Calculated properties

- Zr-substituted wurtzite AlN (cation-site fraction 6.25%) with compensating cation vacancies (cation-site fraction 2.08%), cell and ions relaxed to zero stress, one Al44Zr3N48 SQS cell, single ferroelectric domain: DFT (PBEsol) (remark: not checked against measurements) piezoelectric constant e33 2.20 C/m², piezoelectric constant e31 -0.65 C/m², piezoelectric constant e15 -0.31 C/m², piezoelectric constant e31,f of a clamped film -1.49 C/m²
- the gas-phase reaction GeMe3I → GeMe2I + Me: ωB97M(2)//PBE0-D3(BJ) bond dissociation enthalpy at 298 K 335.8 kJ/mol
- EtOH adsorbed on a free monolayer of WS2, coverage 0.72 per nm², intact: r2SCAN+rVV10 (remark: not checked against measurements) adsorption energy (negative if bound) -0.29 eV
- reaction AlH3(N(CH3)3)* → AlH3* + N(CH3)3* on Al/Ni-terminated NiAl(110) precovered with 2.4 acac per nm², 1.64 nm² cell, acac: acetylacetonate: harmonic transition-state theory on r2SCAN+rVV10//rev-vdW-DF2 (remark: the same calculation in rev-vdW-DF2 missed its lab check on clean surfaces' barriers; may be too fast, as any rise to the separated fragments isn't counted) log10 of the forward rate constant in s⁻¹ (200 °C) 7.8, log10 of the forward rate constant in s⁻¹ (300 °C) 8.8, log10 of the forward rate constant in s⁻¹ (400 °C) 9.5, log10 of the reaction probability per collision from the gas (300 °C, if the layer doesn't block it) 0.0
- amorphous multicomponent oxide with In, Ga and Zn cations in a mole ratio of 2:1:2, O atom (bonded to 1 In, 1 Ga and 1 Zn; to 2 In, 1 Ga and 1 Zn without the defect; 1.97 Å from the defect) at an O vacancy (charge +2; the missing O was bonded to 1 Ga and 3 Zn; nearest metals Ga at 1.8 Å, Zn at 2.0 Å, Zn at 2.2 Å, Zn at 2.7 Å and In at 3.6 Å): r2SCAN meta-GGA (remark: such values missed their lab check; a learned potential made the glass) quadrupole coupling C_Q of ¹⁷O 4.39 MHz, field-gradient asymmetry η 0.46
- zinc blende AlSb, Mg interstitial defect, each chemical potential set to the energy per atom of the pure element: r2SCAN+rVV10 with HSE06 band edges (remark: a lower state may be missing; not checked against measurements) formation energy with Fermi level in mid gap 1.35 eV, most stable charge with Fermi level in mid gap 2 e
- the reaction SiBr2Cl2* → SiBrCl2* + Br* on Si-terminated hexagonal MoSi2(10-11): optB88-vdW//rev-vdW-DF2 (remark: not checked against measurements; the surface itself rearranges) reaction energy (each species adsorbed separately) -0.94 eV
- CaF2 in Fm-3m, Mo on Ca's site: DD-RSH-CAM (remark: this charge state isn't settled) distance from the Mo atom to its nearest neighbour, F (charge -3) 2.64 Å, displacement of the Mo atom from the lattice site (charge -3) 0.46 Å, distance from the Mo atom to its nearest neighbour, F (charge -4) 2.65 Å, displacement of the Mo atom from the lattice site (charge -4) 0.62 Å
- the gas-phase dissociation InO → In + O: ωB97M-V//ωB97X-D3(BJ) (remark: not checked against measurements) bond dissociation energy at 0 K 3.36 eV
- wurtzite ZnO, N diffusing interstitially, path: the lowest for long-range travel, charge +1: HSE06 hybrid DFT (remark: a rival form or path lies close; the supercell may bias an open shell's anisotropy; not checked against measurements) lowest principal value of the saddle's elastic dipole less the ground state's orientation average (positive if it expands the crystal) -6.0 eV, middle principal value of the saddle's elastic dipole less the ground state's orientation average (positive if it expands the crystal) -2.8 eV, highest principal value of the saddle's elastic dipole less the ground state's orientation average (positive if it expands the crystal) -1.5 eV
- Ge dopant on the Al sublattice at the (21-30)-plane 180° domain wall in wurtzite AlN, IDB* wall with one kink per 2.5 unit cells, moving by kink propagation, q = +1, wall area per defect 82 Å²: LDA on r2SCAN+rVV10 geometries (remark: not checked against measurements; uncorrected for its images' field, which can attract the wall) barrier for the wall to step through the defect (easier direction) 1.178 eV, barrier for the wall to step through the defect (harder direction) 1.179 eV, highest overall climb for the wall to pass the defect (easier direction) 1.260 eV, highest overall climb for the wall to pass the defect (harder direction) 1.269 eV
- dissociation step *BH2OH → *BH2 + *OH on the (110) facet of W: rev-vdW-DF2 (remark: this method missed its lab check) activation barrier from the adsorbed reactant 0.67 eV, energy of the transition state relative to the gas-phase reactant -1.67 eV
- reaction MoH2Cp2* → MoHCp2* + H* on Mo/N-terminated β-Mo2N(001): harmonic transition-state theory on RPBE//rev-vdW-DF2 (remark: it probably has a faster way to split) log10 of the forward rate constant in s⁻¹ (200 °C) 8.3, log10 of the forward rate constant in s⁻¹ (300 °C) 9.2, log10 of the forward rate constant in s⁻¹ (400 °C) 9.8, log10 of the backward rate constant in s⁻¹ (300 °C, per site at unit coverages) 10.9, log10 of the reaction probability per collision from the gas (300 °C) 0.0
- amorphous In-Ga-Zn oxide (In:Ga:Zn = 3:1:2), O vacancy (charge +1; the missing O was bonded to 3 In and 1 Zn; nearest metals Zn at 1.7 Å, In at 2.1 Å, In at 2.4 Å, In at 2.7 Å and In at 3.4 Å): LAK on r2SCAN geometries (remark: not checked against measurements; a learned potential made the glass; it may ionize in a larger cell; this form is never the stable one in HSE06) standard deviation of the whole ESR pattern from In, Ga and H hyperfine splittings 341.2 mT, standard deviation of the whole ESR pattern from In, Ga and H hyperfine splittings (without the nucleus that adds most) 21.0 mT, participation ratio of the spin (as a share of a cell of about 170 atoms) 0.051
- gas-phase dissociative ionization e⁻ + SnF(dmamp) → SnF⁺ + dmamp + 2 e⁻, dmamp: 1-dimethylamino-2-methyl-2-propoxo: PBE0-D3(BJ)//ωB97X-D3(BJ) (remark: not checked against measurements) thermochemical threshold energy at 0 K 11.37 eV
- zinc telluride ZnTe in F-43m, no. 216, (111) CTB, rotational twin, 2% biaxial compressive strain in-plane: r2SCAN meta-GGA (remark: not checked against measurements) fault energy 7.3 mJ/m²